Simulation summary

G0W0@ωB97X-D3(BJ)//ωB97X-D3(BJ) run on gaseous HfPhCl3, name: trichloro(phenyl)hafnium (remark: not checked against measurements) finished: EB of occupied level 13 (numbered from the HOMO, degenerate levels grouped) = 15.7 eV, EB of occupied level 14 (numbered from the HOMO, degenerate levels grouped) = 17.4 eV, EB of occupied level 15 (numbered from the HOMO, degenerate levels grouped) = 19.7 eV, EB of occupied level 16 (numbered from the HOMO, degenerate levels grouped) = 23.7 eV, EB of occupied level 17 (numbered from the HOMO, degenerate levels grouped) = 24.7 eV, EB of occupied level 18 (numbered from the HOMO, degenerate levels grouped) = 26.5 eV
G0W0@ωB97X-D3(BJ)//ωB97X-D3(BJ) run on gaseous Pt(NH2)(acac), name: (acetylacetonato)(amido)platinum (remark: not checked against measurements) finished: EB of occupied level 13 (numbered from the HOMO, degenerate levels grouped) = 14.7 eV, EB of occupied level 14 (numbered from the HOMO, degenerate levels grouped) = 14.8 eV, EB of occupied level 15 (numbered from the HOMO, degenerate levels grouped) = 15.1 eV, EB of occupied level 16 (numbered from the HOMO, degenerate levels grouped) = 15.4 eV, EB of occupied level 17 (numbered from the HOMO, degenerate levels grouped) = 16.4 eV, EB of occupied level 18 (numbered from the HOMO, degenerate levels grouped) = 16.5 eV
G0W0@ωB97X-D3(BJ)//ωB97X-D3(BJ) run on gaseous Mo(CO)(NO), name: carbonyl(nitrosyl)molybdenum (remark: not checked against measurements; a ground state's spin is unsure) finished: EB of occupied level 13 (numbered from the HOMO, degenerate levels grouped) = 20.9 eV, EB of occupied level 14 (numbered from the HOMO, degenerate levels grouped) = 33.4 eV, EB of occupied level 15 (numbered from the HOMO, degenerate levels grouped) = 34.6 eV
G0W0@ωB97X-D3(BJ)//ωB97X-D3(BJ) run on gaseous Hf(NMe2)(OH), name: (dimethylamido)(hydroxo)hafnium (remark: not checked against measurements) finished: EB of occupied level 13 (numbered from the HOMO, degenerate levels grouped) = 27.4 eV, EB of occupied level 14 (numbered from the HOMO, degenerate levels grouped) = 29.9 eV
G0W0@ωB97X-D3(BJ)//ωB97X-D3(BJ) run on gaseous GaMe(CF3), name: methyl(trifluoromethyl)gallium (remark: not checked against measurements) finished: EB of occupied level 13 (numbered from the HOMO, degenerate levels grouped) = 19.4 eV, EB of occupied level 14 (numbered from the HOMO, degenerate levels grouped) = 22.7 eV, EB of occupied level 15 (numbered from the HOMO, degenerate levels grouped) = 22.7 eV, EB of occupied level 16 (numbered from the HOMO, degenerate levels grouped) = 26.8 eV, EB of occupied level 17 (numbered from the HOMO, degenerate levels grouped) = 37.4 eV, EB of occupied level 18 (numbered from the HOMO, degenerate levels grouped) = 39.9 eV
G0W0@ωB97X-D3(BJ)//ωB97X-D3(BJ) run on gaseous IrCp(OH2), name: aqua(cyclopentadienyl)iridium (remark: not checked against measurements; a ground state's spin is unsure) finished: EB of occupied level 13 (numbered from the HOMO, degenerate levels grouped) = 13.5 eV, EB of occupied level 14 (numbered from the HOMO, degenerate levels grouped) = 14.6 eV, EB of occupied level 15 (numbered from the HOMO, degenerate levels grouped) = 16.7 eV, EB of occupied level 16 (numbered from the HOMO, degenerate levels grouped) = 17.2 eV, EB of occupied level 17 (numbered from the HOMO, degenerate levels grouped) = 17.6 eV, EB of occupied level 18 (numbered from the HOMO, degenerate levels grouped) = 20.4 eV
G0W0@ωB97X-D3(BJ)//ωB97X-D3(BJ) run on gaseous Si(NHSiMe3), name: (trimethylsilylamido)silicon (remark: not checked against measurements) finished: EB of occupied level 13 (numbered from the HOMO, degenerate levels grouped) = 16.6 eV, EB of occupied level 14 (numbered from the HOMO, degenerate levels grouped) = 16.8 eV, EB of occupied level 15 (numbered from the HOMO, degenerate levels grouped) = 22.2 eV, EB of occupied level 16 (numbered from the HOMO, degenerate levels grouped) = 23.0 eV, EB of occupied level 17 (numbered from the HOMO, degenerate levels grouped) = 26.1 eV
G0W0@ωB97X-D3(BJ)//ωB97X-D3(BJ) run on gaseous Ru(EtCp)Me(CO)2, name: dicarbonyl(ethylcyclopentadienyl)(methyl)ruthenium (remark: not checked against measurements) finished: EB of occupied level 13 (numbered from the HOMO, degenerate levels grouped) = 14.9 eV, EB of occupied level 14 (numbered from the HOMO, degenerate levels grouped) = 15.1 eV, EB of occupied level 15 (numbered from the HOMO, degenerate levels grouped) = 15.3 eV, EB of occupied level 16 (numbered from the HOMO, degenerate levels grouped) = 15.4 eV, EB of occupied level 17 (numbered from the HOMO, degenerate levels grouped) = 15.6 eV, EB of occupied level 18 (numbered from the HOMO, degenerate levels grouped) = 15.7 eV
G0W0@ωB97X-D3(BJ)//ωB97X-D3(BJ) run on gaseous SnMe2Br, name: bromodimethyltin (remark: not checked against measurements) finished: EB of occupied level 13 (numbered from the HOMO, degenerate levels grouped) = 22.5 eV, EB of occupied level 14 (numbered from the HOMO, degenerate levels grouped) = 23.3 eV
G0W0@ωB97X-D3(BJ)//ωB97X-D3(BJ) run on gaseous AlH(iBu), name: hydrido(isobutyl)aluminium (remark: not checked against measurements) finished: EB of occupied level 13 (numbered from the HOMO, degenerate levels grouped) = 21.7 eV, EB of occupied level 14 (numbered from the HOMO, degenerate levels grouped) = 22.4 eV, EB of occupied level 15 (numbered from the HOMO, degenerate levels grouped) = 25.3 eV
G0W0@ωB97X-D3(BJ)//ωB97X-D3(BJ) run on gaseous Co(OMe), name: methoxocobalt (remark: not checked against measurements; a ground state's spin is unsure; spin-contaminated) finished: EB of occupied level 13 (numbered from the HOMO, degenerate levels grouped) = 14.7 eV, EB of occupied level 14 (numbered from the HOMO, degenerate levels grouped) = 14.8 eV, EB of occupied level 15 (numbered from the HOMO, degenerate levels grouped) = 15.0 eV, EB of occupied level 16 (numbered from the HOMO, degenerate levels grouped) = 21.2 eV, EB of occupied level 17 (numbered from the HOMO, degenerate levels grouped) = 29.3 eV
G0W0@ωB97X-D3(BJ)//ωB97X-D3(BJ) run on gaseous MoCp2(NH2)2, name: diamidobis(cyclopentadienyl)molybdenum (remark: not checked against measurements) finished: EB of occupied level 13 (numbered from the HOMO, degenerate levels grouped) = 14.0 eV, EB of occupied level 14 (numbered from the HOMO, degenerate levels grouped) = 15.1 eV, EB of occupied level 15 (numbered from the HOMO, degenerate levels grouped) = 17.6 eV, EB of occupied level 16 (numbered from the HOMO, degenerate levels grouped) = 17.9 eV, EB of occupied level 17 (numbered from the HOMO, degenerate levels grouped) = 18.4 eV, EB of occupied level 18 (numbered from the HOMO, degenerate levels grouped) = 22.6 eV